ZrNiSi$_2$ (100) (space group Pmn2$_1$), 3.9 Å film by PBEsol → calculated band gap 0.0 eV